When Cs₂PdTe₂ in No. 55 is calculated with HSE06, the formation energy is -0.99 eV per atom.
When Ca₄HfNb₃N₈ in No. 166 is calculated with HSE06, the formation energy is -1.30 eV per atom.
We ran SevenNet-l3i5 (machine-learned potential) on MnFe₂Co in No. 187 and found that its formation energy is -0.11 eV per atom.
When Sn₃Ge₃Cl₁₆ in No. 1 is calculated with HSE06 (remark: doubtful: it includes the strain energy of another functional's geometry), the formation energy is -0.85 eV per atom.
When SrZnRhSn₂ in No. 129 is calculated with OFR2 (remark: doubtful: it includes the strain energy of another functional's geometry), the formation energy is -0.53 eV per atom.
When Cd3ZnS3Te in Pm is calculated with PBEsol, the formation energy is -0.59 eV per atom.
We ran MACE-MPA-0 (machine-learned potential) on YPdAs₂ in No. 129 and found that its formation energy is -0.92 eV per atom.
When Co₃Si₄ in No. 12 is calculated with HSE06, the formation energy is -0.09 eV per atom.
When MgBeCd₂Te₄ in No. 8 is calculated with HSE06, the formation energy is -0.64 eV per atom.
When LiCuGa₂Se₄ in No. 121 is calculated with r²SCAN, the formation energy is -0.80 eV per atom.
We ran LDA on Hf₂S₂TeSe in No. 44 (remark: doubtful: it includes the strain energy of another functional's geometry) and found that its formation energy is -1.33 eV per atom.
We ran r2SCAN+rVV10 on SrLaTeSe in No. 160 and found that its formation energy is -2.08 eV per atom.